PdO2 in P42/mnm | HSE06 | net magnetic moment μ: 0.00 Bohr magnetons per atom